Calculated properties

Task: estimate the PET-OMat-S (machine-learned potential) result for tetragonal Ta2W2Al in I4/mmm.
Answer: shear modulus (Hill average) 79.38 GPa, Young's modulus (Hill average) 211.7 GPa, elastic constant C11 288.6 GPa, elastic constant C12 192.9 GPa, elastic constant C13 154.2 GPa and elastic constant C33 322.5 GPa

Q: What does PBEsol give for cubic Ti5Rh3 in Im-3m?
A: The energy of formation is -0.63 eV/atom.